First-principles data

Formula; Symmetry; System; Functional; Remark; Result
tetragonal Ni6SnTe2; No. 107; (100)-oriented surface, 7.5-Å-thick slab; HSE06; -; density of states within about 0.2 eV of the Fermi level 0.450 states/eV per atom
monoclinic Mg3La4Co2; No. 10; -; PBEsol; -; "density of states within about 0.2 eV of the Fermi level 1.051 states/eV per atom; shear modulus (Hill average) 16.42 GPa; Young's modulus (Hill average) 43.27 GPa; Poisson's ratio (Hill average) 0.317; longitudinal speed of sound in a polycrystal 3.392 km/s; transverse speed of sound in a polycrystal 1.755 km/s"
YAuCuSi2; I-4m2; -; r2SCAN+SOC; -; density of states within about 0.2 eV of the Fermi level 0.202 states/eV per atom
MgPd3Cu2; P-3m1; (10-10) surface, 11.1 Å film; r2SCAN+SOC; -; density of states within about 0.2 eV of the Fermi level 0.258 states/eV per atom
tetragonal ZrTaSi; No. 129; (100)-oriented surface, 9.5-Å-thick slab; optB88-vdW; -; density of states within about 0.2 eV of the Fermi level 0.869 states/eV per atom
ScRhPtIn; I-4m2; (100) surface, 8.5 Å film; optB88-vdW; -; density of states within about 0.2 eV of the Fermi level 0.438 states/eV per atom
AuAg2; Immm; -; MS0; -; "density of states within about 0.2 eV of the Fermi level 0.258 states/eV per atom; mean Fermi velocity 11.90 10⁵ m/s"
BaAg2Ge2; -; slab model of the (100) surface, ≈9-Å-thick layer; PBEsol; doubtful; density of states within about 0.2 eV of the Fermi level 0.432 states/eV per atom
hexagonal Y3PdIn2Al3; No. 189; (10-10)-oriented surface, 18.5-Å-thick slab; r2SCAN+SOC; -; density of states within about 0.2 eV of the Fermi level 0.475 states/eV per atom
tetragonal Zr3NbCu2; No. 123; (110)-oriented surface, 9.3-Å-thick slab; HSE06; -; density of states within about 0.2 eV of the Fermi level 0.842 states/eV per atom
tetragonal Mg2Y3In; No. 123; (110)-oriented surface, 5.3-Å-thick slab; HSE06; -; density of states within about 0.2 eV of the Fermi level 1.058 states/eV per atom
tetragonal Sc2Ti2Sn2O; No. 139; -; HISS; -; density of states within about 0.2 eV of the Fermi level 0.813 states/eV per atom
Ti3PdAl2; -; slab model of the (100) surface, ~10 Å thick ({110} of the parent tetragonal lattice), outermost Al replaced by In; r2SCAN; doubtful; "density of states within about 0.2 eV of the Fermi level 0.728 states/eV per atom; spin polarisation near the Fermi level 9.35 %; largest spin moment on one atom 0.994 μB"
YScPd2; -; slab model of the (110) surface, ≈7 Å thick, Pd → Cu substitution at the outermost Pd sites; WC; -; density of states within about 0.2 eV of the Fermi level 0.966 states/eV per atom
cubic La2RuPd; No. 225; (110)-oriented surface, 10.1-Å-thick slab; mBEEF; -; density of states within about 0.2 eV of the Fermi level 0.586 states/eV per atom
orthorhombic LaYNiCu; No. 38; (010)-oriented surface, 5.6-Å-thick slab; PBEsol; -; density of states within about 0.2 eV of the Fermi level 0.949 states/eV per atom
Ta6Zn7; R-3m; (10-11) surface, 12.8 Å film; N12; -; density of states within about 0.2 eV of the Fermi level 0.755 states/eV per atom
tetragonal V5W4Cr; No. 123; (110)-oriented surface, 4.3-Å-thick slab; PBEsol; -; density of states within about 0.2 eV of the Fermi level 1.536 states/eV per atom
tetragonal Ir4CoAl5; No. 123; -; PBEsol+SOC; -; "density of states within about 0.2 eV of the Fermi level 0.240 states/eV per atom; largest spin moment on one atom 0.174 μB; largest orbital moment on one atom, in size 0.009 μB"
V5W4Ru; -; slab model of the (101) surface, ~9 Å thick ({510} of the parent cubic lattice), outermost V replaced by Ta; MS-PBEl; -; density of states within about 0.2 eV of the Fermi level 0.861 states/eV per atom
CaRuCuSi2; -; (100) film, about 8 Å thick, with Sr for the outermost Ca; BLYP; -; density of states within about 0.2 eV of the Fermi level 0.584 states/eV per atom
Zr5TiZn6; Cmmm; (010) surface, 20.7 Å film; r2SCAN; -; density of states within about 0.2 eV of the Fermi level 0.502 states/eV per atom
tetragonal Sc4RuAg3; No. 123; -; SOGGA; -; density of states within about 0.2 eV of the Fermi level 0.776 states/eV per atom
tetragonal TiWCu; No. 129; (100)-oriented surface, 7.8-Å-thick slab; r2SCAN+D3(BJ); -; density of states within about 0.2 eV of the Fermi level 0.888 states/eV per atom
orthorhombic ordered Hf0.5Zr0.5Zn2; No. 71; (100)-oriented surface, 4.3-Å-thick slab; r2SCAN+SOC; -; density of states within about 0.2 eV of the Fermi level 1.201 states/eV per atom
hexagonal HfIrIn; No. 189; (10-10)-oriented surface, 15.5-Å-thick slab; vdW-DF3-opt1; -; density of states within about 0.2 eV of the Fermi level 0.583 states/eV per atom
RuPt3; -; slab model of the (110) surface, ~10 Å slab cut parallel to the {100} planes of the cubic parent structure; r2SCAN; -; density of states within about 0.2 eV of the Fermi level 1.203 states/eV per atom
trigonal GdAl2Si2; No. 164; -; r2SCAN+SOC; -; "density of states within about 0.2 eV of the Fermi level 0.325 states/eV per atom; largest spin moment on one atom 6.812 μB; largest orbital moment on one atom, in size 0.003 μB"
WMoCr; P3m1; (11-20) surface, 4.3 Å film; HSEsol+SOC; doubtful; density of states within about 0.2 eV of the Fermi level 0.761 states/eV per atom
Sc2Ru3Al; Cmmm; (010) surface, 6.6 Å film; LDA; doubtful; density of states within about 0.2 eV of the Fermi level 1.220 states/eV per atom
Ti5Cr; Cmmm; (100) surface, 6.7 Å film; r2SCAN; -; density of states within about 0.2 eV of the Fermi level 1.692 states/eV per atom
rhombohedral SrCu3; No. 166; -; rev-vdW-DF2; -; "density of states within about 0.2 eV of the Fermi level 0.396 states/eV per atom; mean Fermi velocity 6.471 10⁵ m/s"